First-principles data

rhombohedral Ni$_{3}$PSn$_{2}$Cl (#160), +2% [11$\bar{2}$0] uniaxial strain, lateral dimensions fixed
functional: vdW-DF-C09
computed band gap: 0.00 eV

Al2GaBAs4 (P-42m)
functional: HSE06@PBE
computed band gap: 1.17 eV